Computed values

Q: What does vdW-DF2 give for Sr2In2Si2PN5 (P1)?
A: The computed band gap E_g is 1.59 eV.

Q: What does HSE06 hybrid DFT give for LaLuCu2O2Te2 (P4mm) (on the lattice of LaLuCu2O2Se2)?
A: The computed band gap E_g is 2.09 eV.

Task: estimate the sX-LDA result for tetragonal Ga₃BN₂P₂ (P4̄m2, #115).
Answer: computed band gap E_g 0.59 eV

Task: estimate the HSE06 hybrid DFT result for monoclinic Al₃AgTi₂ (P2/m, #10).
Answer: computed band gap E_g 0.00 eV

Task: estimate the HSE06 hybrid DFT result for SiSn (P3m1).
Answer: computed band gap E_g 0.89 eV

Task: estimate the WC result for Be2SeTe (I-42d).
Answer: computed band gap E_g 2.05 eV

Task: estimate the rSCAN result for trigonal HfZrS₃Te (P3m1, #156) (-1% biaxial strain in the (0001) plane).
Answer: computed band gap E_g 0.00 eV

Task: estimate the rMS-RPBEl result for tetragonal W₃TiTa (I4mm, #107).
Answer: computed band gap E_g 0.00 eV

Q: What does HSE06 hybrid DFT give for rhombohedral PbCd₄Te₅ (R3m, #160)?
A: The computed band gap E_g is 1.56 eV.

When Si0.5Ge0.5 (alloy, amorphous) is measured, the optical gap is 1.45 eV (film, hydrogenated a-Si,Ge:H, about 50 at.% Ge, glow discharge, Tauc plot).
Q: What does evGW0@r2SCAN give for orthorhombic SiGe (Imm2, #44) (-1.6% biaxial strain in the (001) plane)?
A: The computed band gap E_g is 0.44 eV.

Q: What does HSEsol+SOC give for tetragonal GaIn₃N₄ (I4̄2m, #121)?
A: The computed band gap E_g is 0.87 eV.

Task: estimate the HSE06 hybrid DFT result for orthorhombic Sn₄Re (Fmmm, #69) (on the lattice of MnSn4).
Answer: computed band gap E_g 0.00 eV

Q: What does GW (G0W0 from r2SCAN) give for rhombohedral PbPt₂Ti₂Si (R3m, #160)?
A: The computed band gap E_g is 0.98 eV.

Task: estimate the MS2 result for KCsMg2P2 (P4mm).
Answer: computed band gap E_g 1.96 eV

Q: What does HSE06 hybrid DFT give for rhombohedral NbLu₂LiO₆ (R3, #146) (on the lattice of LiLa2NbO6)?
A: The computed band gap E_g is 4.82 eV.

Q: What does HSE06 hybrid DFT give for monoclinic RuOsP₄ (P2/m, #10)?
A: The computed band gap E_g is 1.19 eV.